At the CCSD(T)//PBE0-D3(BJ) level, the gas-phase reaction Al(CH3CH(CH2)CH3)2(MeCp) → AlH(CH3CH(CH2)CH3)(MeCp) + CH3C(CH2)CH3 (remark: the same calculation in ωB97M-V missed its lab check) shows an enthalpy of reaction at 298 K of 99.7 kJ/mol.